Computed values

[PBEsol] barium indate (space group P4/mmm), Ge atom occupying an In lattice site, doped with 25% germanium (remark: doubtful): net spin magnetization integrated over the cell = 0.125 μ_B, largest local spin magnetic moment μ_spin = 0.010 μ_B
[PBEsol] LaIrCoO6 (space group P312): heat of formation = -1.64 eV atom⁻¹
[PBEsol] NaLiRa2Ag2As4 (space group C222): electronic density of states near the Fermi level (within about 0.4 eV) = 0.255 states/eV per atom, Voigt–Reuss–Hill shear modulus = 30.78 GPa, Hill Young's modulus EH = 76.72 GPa, maximum zone-centre vibrational frequency of the computational cell = 311.2 cm^-1, enthalpy of mixing ΔH_mix from the I-4m2 end members LiRaAgAs2 and NaRaAgAs2 = -0.511 meV per atom, Poisson's ratio νH in the Hill approximation = 0.246
[HSE06] In8Se (space group I4/mmm): electronic density of states near the Fermi level (within about 0.2 eV) = 0.415 states/eV per atom
[MACE-MPA-0 (machine-learned potential)] MAX-phase Ta2GaC, Cl atom occupying a C lattice site, site fraction 1/8: energy of substitution = 4.00 eV
[rVV10] 1T-NbS2 (space group P-3m1), Au substituting for Nb, 1 in 9: electronic density of states near the Fermi level (within about 0.4 eV) = 0.540 states/eV per atom
[PBEsol] V6Ga2C (space group I4/mmm), (101) facet, 8.8 Å thick: work function Φ = 4.35 eV
[HSE12+SOC] BiSO3F (space group P21/m), (010) surface, 10.6 Å film: theoretical lowest direct bandgap = 3.515 eV
[r²SCAN] Hf2ZrC2N (space group P3m1), (11-20) facet, 6.5 Å thick: surface energy σ = 3.45 J/m2
[r²SCAN+D4] In3GaAl2Sb6 (space group P2), neutral In vacancy (site 2 of 2), 24 atoms per supercell, pure elements as reference: formation energy E_f = 2.74 eV
[BEEF-vdW] MgW4Ir5 (space group P4/mmm), Ta substituting for W (site 1 of 2), 1 in 16 (remark: doubtful: it includes the strain energy of another functional's geometry): energy of substitution = -0.60 eV
[PBEsol] ScZr4In (space group Cmmm): bulk modulus = 88 GPa